Simulation summary

- Sc4C2SbTe (#187), neutral vacant tellurium site, simulation box of 32 atoms: r2SCAN density of states within about 0.4 eV of the Fermi energy 0.384 states/eV per atom